| Compound | Case | Functional | Remark | Zr 3d5/2 binding energy (referenced to the vacuum level of the adsorbate-free surface, calibrated to one measured line) [eV] |
|---|---|---|---|---|
| surface-hydroxylated m-ZrO2(-111) (4.5 OH_br/nm²) | surface Zr atom (bonded to 6 O, and to I of the adsorbate; 1.5 Å below the adsorbate-free surface's top heavy atom) beside intact adsorbed SiH2I2, surface coverage 0.75 nm⁻² | r2SCAN ΔSCF on r2SCAN+rVV10 geometries | its lab check passed, but had no case like this; its calibration, in a metal, may not carry over; at best metastable, as a reacted form is lower; a bond of the surface opens; less sure for a transition metal in a compound | 186.16 |